Calculated properties

Hf<sub>6</sub>VBi<sub>2</sub> (P31m), Bi-site Sn, 1 in 6
functional: OFR2
density of states within about 0.4 eV of the Fermi level: 0.781 states/eV per atom

Sr<sub>3</sub>TiRuO<sub>7</sub> (I4mm), neutral vacant O site (next to 2 Ru), 48-atom cell
functional: PBEsol
density of states within about 0.4 eV of the Fermi level: 0.266 states/eV per atom
spin polarisation near the Fermi level: -10.11 %
net spin moment of the cell: 2.447 μB
largest spin moment on one atom: 0.801 μB

Ba3Zn4Ge2 (C2/m), (110) surface, 16.5 Å film
functional: PBEsol
surface energy: 0.83 J/m2

strontium zinc oxide (SrZnO<sub>2</sub>) (P3<sub>1</sub>21), neutral vacant Sr site, 36-atom cell
functional: PBEsol
net spin moment of the cell: 1.98 μB
largest spin moment on one atom: 0.148 μB

Hf<sub>5</sub>ZrRu<sub>6</sub> (Cmmm)
functional: PBEsol
density of states within about 0.4 eV of the Fermi level: 0.285 states/eV per atom

Tl<sub>4</sub>InBr<sub>5</sub>(110) surface (I4/m), 14.6 Å film
functional: HISS+SOC
calculated band gap: 2.82 eV

Ga<sub>2</sub>Al<sub>4</sub>P<sub>5</sub>As (Cm), Al-site Pb (site 3 of 4), 1 in 12
functional: revTPSS
remark: doubtful: it includes the strain energy of another functional's geometry
substitution energy: 2.65 eV

RbNaSe (P4/nmm)
functional: HSE06
lattice constant a: 4.878 Å
lattice constant c: 7.885 Å
density: 3.318 g/cm³
mean distance to the nearest neighbour: 3.125 Å
shortest distance between two atoms: 2.941 Å